First-principles data

Calculations on TiNiGeSi (100) (Pmn21, no. 31) (film 3.8 angstroms in thickness) with DFT (LDA) yield a near-Fermi-level density of states (DOS, window half-width ≈ 0.2 eV) of 0.666 states/eV per atom.
With r²SCAN+rVV10, we obtain for Mg2ZrRh (110) (P4mm, no. 99) (film 9.2 angstroms in thickness) a near-Fermi-level density of states (DOS, window half-width ≈ 0.2 eV) of 0.691 states/eV per atom.
With MS-PBEl, we obtain for a neutral phosphorus vacancy (V_{P}) (site 4 of 4) in Ga6P4AsSb (P3m1, no. 156) (36 atoms per supercell, pure elements as reference) (remark: doubtful: it includes the strain energy of another functional's geometry) a defect formation enthalpy ΔH_f of 3.43 eV.
Calculations on the (11-20) surface of Ba3As (R-3m) (4.6 Å film) with DFT-r2SCAN yield an E_vac − E_F of 2.15 eV.
Calculations on Ba3Sc2Bi4 (C2/m, no. 12) with DFT-r2SCAN yield a calculated lowest direct band-gap energy E_dir of 0.732 eV.
Calculations on MgSnGeO3 (Cm, no. 8) with DFT-HSE06 (remark: doubtful: it includes the strain energy of another functional's geometry) yield a formation energy referenced to the C2/m phases of MgSn2O3 and MgGe2O3 of 14.96 meV per atom.
With PET-OMAD-S (machine-learned potential), we obtain for neutral antisite copper on the tantalum sublattice (Cu_{Ta}) (14-fold site) in Ta4Cu3 (P6/mmm, no. 191) (28-atom supercell, Cu-rich conditions) a defect formation enthalpy ΔH_f of 0.64 eV.
Calculations on MoNiB2 (010) (P21/m, no. 11) (film 12.1 angstroms in thickness) with MACE-MPA-0 (machine-learned potential) yield a surface energy σ of 3.21 J/m^2.
With rev-vdW-DF2, we obtain for YbPt2B (P6222) a near-Fermi-level density of states (DOS, window half-width ≈ 0.4 eV) of 0.373 states/eV per atom.
Calculations on Ca3N2 (P-3m1, no. 164) with DFT-HSE06 yield a mean atomic volume of 17.2 Å3/atom.
Calculations on YMg7C8N16 (C2/m, no. 12) (pair in the close arrangement) with DFT-r2SCAN (remark: doubtful) yield a pair interaction energy (negative = attractive) of -0.587 eV.
Calculations on substitutional tantalum on the gold site (Ta_{Au}) (next to 10 Au and 2 Sn) in Au5Sn (R32, no. 155) (1 out of 20) with DFT-PBEsol yield a near-Fermi-level density of states (DOS, window half-width ≈ 0.4 eV) of 0.353 states/eV per atom.
Calculations on BaSe3 (Cmcm) with HISS yield a bulk modulus K of 20 GPa.
Calculations on a neutral phosphorus vacancy (V_{P}) (site 2 of 2) in In2Ga2P3As (Amm2, no. 38) (32 atoms per supercell, pure elements as reference) with DFT (LDA) (remark: doubtful: it includes the strain energy of another functional's geometry) yield a defect formation enthalpy ΔH_f of 2.58 eV.
With DFT-HSE06, we obtain for substitutional zirconium on the tantalum site (Zr_{Ta}) in TaW6Mo (P4/mmm, no. 123) (1 out of 4) a near-Fermi-level density of states (DOS, window half-width ≈ 0.4 eV) of 0.316 states/eV per atom.
With DFT-HSE06, we obtain for substitutional tin on the titanium site (Sn_{Ti}) (site 1 of 4) in Ti4V3C3N4 (R3m, no. 160) (25% Sn doping) a near-Fermi-level density of states (DOS, window half-width ≈ 0.4 eV) of 0.288 states/eV per atom.